Formula & System & Theory & Remark & Ti–O distance for the scissile bond (attacked to departing atom) [Å] & r(Ti_attacked–H_mol) for the molecule's attacking atom [Å] & Distance of the transferred hydrogen from the incoming molecule's attacking hydrogen [Å] & Distance between the leaving O and the transferred H [Å] \\
\hline
amorphous TiO2 & reaction Ti-O + H2 → Ti-H + H-O of one molecule with one Ti-O bond, at one 1.92 Å bond picked as typical, with the attacked Ti bonded to 6 O, and the leaving O to 3 Ti at angles of 97° and 155° to the bond, in the product & r2SCAN+rVV10 & a learned potential made the glass; reducing the cations instead may be far more favourable; the attacked bond doesn't fully break & 2.06 & 1.69 & 3.11 & 0.98 \\